Calculated properties

superlattice of alternating rutile TiO₂ and HfO₂ layers in the (101) orientation, cation planes per layer: 1/1, stress: zero, SG Pc, axes: ideal rutile by r²SCAN+rVV10 (remark: not checked against measurements; undoped rutile TiO2 comes out much too soft) → mean polar displacement of Ti along a 0.123 Å, mean polar displacement of Ti along b 0.000 Å, mean polar displacement of Ti along c 0.068 Å
amorphous Al2O3 with 7.2 OH per nm², reaction [CH3O3S]* + MoCl5 → Cl* + [CH3O3S]MoCl4 at a full inhibitor layer of methanesulfonic acid (bound by MeSO3H + OH* → CH3SO3* + H2O; 3.6 per nm²), less one molecule per cell,, 1.11 nm² cell by r²SCAN+rVV10 (remark: not checked against measurements; one patch of a glass that a learned potential made; the slab has a lower form) → reaction energy (from the separated reactants to the separated products) 0.59 eV
reaction tmm* → CH2C(CH)CH2* + H* on Ru(0001), tmm: trimethylenemethane by rev-vdW-DF2 (remark: not checked against measurements) → reaction energy (each species adsorbed separately) 0.20 eV
amorphous indium zinc oxide with an atomic In:Zn ratio of 1:5, In atom (neighbours O at 2.10, 2.10, 2.11, 2.14 and 2.16 Å; nearest metal Zn at 2.94 Å; 4.99 Å from the defect) at an O vacancy (charge +1; the missing O was bonded to 2 In and 2 Zn; nearest metals In at 2.0 Å, Zn at 2.1 Å, In at 2.5 Å, Zn at 2.6 Å and Zn at 3.4 Å) by LAK on r²SCAN geometries (remark: not checked against measurements; a learned potential made the glass; it may ionize in a larger cell; the isotropic part lacks core polarization; this form is never the stable one in HSE06) → isotropic ¹¹⁵In hyperfine coupling 114 MHz, principal ¹¹⁵In hyperfine value (smallest in size) 109 MHz, principal ¹¹⁵In hyperfine value (middle in size) 110 MHz, principal ¹¹⁵In hyperfine value (largest in size) 123 MHz
the gas-phase ligand exchange SiHCl3 + TiCl4 → SiCl4 + TiHCl3 by ωB97M-V//ωB97X-D3(BJ) → Eckart tunneling factor at the highest transition state (100 °C) 1, Eckart tunneling factor at the highest transition state (200 °C) 1, Eckart tunneling factor at the highest transition state (300 °C) 1, Eckart tunneling factor at the highest transition state (400 °C) 1
the gas-phase ion-pair formation e⁻ + RuO2I2 → RuO2I⁻ + I⁺ + e⁻ by CCSD(T)//ωB97X-D3(BJ) (remark: not checked against measurements; some of this molecule's thresholds have a large triples correction; includes a large, rough spin-orbit shift) → thermochemical threshold energy at 0 K 8.42 eV
Co interstitial impurity inside a free-standing trigonal-prismatic (2H) WSe₂ monolayer by r²SCAN+rVV10 (remark: the same atoms are lower as another defect; not checked against measurements) → binding energy of the free neutral atom to the sheet (positive if bound) 1.58 eV
gaseous N-methylmethanimine (MeNCH2), N atom (bonded to 2 C), molecule in isolation by PBEsol ΔSCF on r²SCAN+rVV10 geometries → core-level N 1s binding energy (from the vacuum level, calibrated to one measured line) 405.31 eV, core-level N 1s binding-energy shift (relative to N bonded to 3 H in gaseous NH3) -0.21 eV
pair of neutral Zr and Hg atoms in vacuum, lowest-lying state found, measured from the free-atom dissociation limit by scalar-relativistic CCSD(T) (remark: not checked against measurements) → interaction energy (0.35 Å apart) 10772.2 eV, interaction energy (1 Å apart) 270.0 eV, interaction energy (1.1 Å apart) 173.0 eV, interaction energy (1.2 Å apart) 113.2 eV, interaction energy (1.3 Å apart) 75.45 eV, interaction energy (1.4 Å apart) 50.99 eV
gaseous RhBr2, name: rhodium dibromide by B2GP-PLYP-D3(BJ)//ωB97X-D3(BJ) (remark: not checked against measurements; a ground state's spin is unsure; spin-contaminated) → adiabatic ionization energy 9.49 eV
clean Cu(100), ordered monolayer of the alkyne C6H10 (R-C≡CH → RCC* + ½ H2, R = butyl), 4.51 × 10¹⁴ molecules/cm², 2 per cell by rev-vdW-DF2 (remark: this kind of calculation missed its lab check) → monolayer thickness (from the uncoated surface's top atom to the molecules', not counting H) 6.0 Å
zinc blende aluminum phosphide in #216, oxygen incorporated on the phosphorus sublattice (O_P), q = -1, O relaxed off-site, no electron–phonon scattering, defect density 1e20 cm⁻³ by HSE06 (partly with r²SCAN force constants) + T-matrix and Boltzmann transport (remark: the same calculation in r2SCAN missed its lab check on dopants that give free carriers) → lattice thermal conductivity at 300 K (with only the defect's mass change) 94.6 W/(m K)
gaseous SbBr2⁻, triplet, anion of: antimony dibromide by ωB97M-V//ωB97X-D3(BJ) (remark: a ground state's spin is unsure) → electronic energy of the singlet relative to the triplet -0.03 eV
clean W(110), (cyclopentadienyl)tris(dimethylamido)hafnium adsorbed on a full inhibitor layer of diethyl sulfide (bound by Et2S → C2H5S* + C2H5*; 2.7 per nm²), less one molecule per cell,, 1.48 nm² periodic slab model by r²SCAN+rVV10 (remark: not checked against measurements; the inhibitors move aside, over an unknown barrier) → molecular adsorption energy (negative if bound) -1.09 eV
AlH(CH₃)₂F(a) → AlH(CH₃)F(a) + CH₃(a) at the Al-terminated Al₃Ti(110) surface by harmonic transition-state theory on optB88-vdW//rev-vdW-DF2 (remark: the same calculation in rev-vdW-DF2 missed its lab check on barriers) → log10 of the forward rate constant in s⁻¹ (200 °C) 7.3, log10 of the forward rate constant in s⁻¹ (300 °C) 8.0, log10 of the forward rate constant in s⁻¹ (400 °C) 8.4, log10 of the backward rate constant in s⁻¹ (300 °C, per site at unit coverages) 8.4
the gas-phase reaction HF + cyclo[OSiH2OSiH2] → HOSiH2OSiH2F, second reactant: a molecular model of a siloxane ring of two Si; surface modeled: silica by transition-state theory with Eckart tunneling on CCSD(T)//ωB97X-D3(BJ) (remark: not checked against measurements) → log10 of the rate constant in cm³ molecule⁻¹ s⁻¹ (100 °C, high-pressure limit) -17.7, log10 of the rate constant in cm³ molecule⁻¹ s⁻¹ (200 °C, high-pressure limit) -16.7, log10 of the rate constant in cm³ molecule⁻¹ s⁻¹ (300 °C, high-pressure limit) -15.9, log10 of the rate constant in cm³ molecule⁻¹ s⁻¹ (400 °C, high-pressure limit) -15.4
β-silicon nitride, silicon on the nitrogen site neighboring oxygen incorporated on the nitrogen sublattice (Si_N–O_N), ground-state structure at each charge state q by DD-r²SCAN (remark: not checked against measurements) → transition level above valence band (0/-1) 4.53 eV, pressure coefficient of the transition level's height above the valence band (0/-1) 38 meV/GPa, pressure coefficient of the transition level's depth below the conduction band (0/-1) -23 meV/GPa
second transition state in the aqueous oxidation of the Ge-Ge bond of GeH(GeH3)F-GeH3 (a cluster model of germanium) by HO2⁻, 3 further explicit waters, etchant at 1 mol/L, multistep oxidation; at this point: Ge-O forms, Ge-Ge breaks and O-O breaks by ωB97M-V/SMD//B3LYP-D4 → Ge-Ge Wiberg bond order (bond to the leaving group) 0.62, intrinsic atomic orbital charge on the central Ge 0.80 e, intrinsic atomic orbital charge on the leaving Ge 0.18 e
full-Heusler SnZrNi₂ by r²SCAN → lattice constant a 6.264 Å; vs lab value: a = 6.27 Å (MnCu2Al type (Heusler), X-ray powder diffraction)
alpha-quartz silica, tin incorporated on the silicon sublattice neighboring arsenic incorporated on the silicon sublattice (Sn_Si–As_Si), charge +1, atom: As with 4 O at 1.67 to 1.69 Å, part of the defect by r²SCAN → Bader charge of As (ground state) 2.81 e
Ti(C₂H₅)Br₃ adsorbed at the Al-terminated γ-TiAl(110) surface by rev-vdW-DF2 → Ti-H bond length within the adsorbate 2.10 Å, C-C bond length within the adsorbate 1.54 Å
gaseous C6HF5, name: pentafluorobenzene by ωB97M-V//ωB97X-D3(BJ) → C 2p share of the extra electron's orbital in the relaxed anion 69 %, F 2p share of the extra electron's orbital in the relaxed anion 12 %, C 2s share of the extra electron's orbital in the relaxed anion 10 %, share of the extra electron's orbital in the relaxed anion that lies outside the free atoms' occupied shells 8 %, root-mean-square radius of the extra electron's orbital in the relaxed anion 2.1 Å
CCHN adsorbed on the Al/Ni-terminated NiAl(110) surface by r²SCAN+rVV10//rev-vdW-DF2 (remark: the same calculation in rev-vdW-DF2 missed its lab check) → formation energy (against CH4(g), NH3(g) and H2(g)) 3.94 eV
vacuum-separated Hf₀.₅Zr₀.₅O₂ (112) slab containing 4 cation planes and constructed from the tetragonal structure (space group P42/nmc), indices based on a 3.6 × 3.6 × 5.2 Å unit cell, layered Hf/Zr ordering, bare surfaces by HSE06 on r²SCAN+rVV10 geometries (remark: not checked against measurements; the film left that phase as it relaxed, and what it became depends on the search) → excess energy per surface area (mean of both faces, relative to the crystal) 1.320 J/m², energy relative to the bulk monoclinic (P21/c) phase 880.4 meV per cation, magnitude of the difference between its faces' vacuum levels 0.00 eV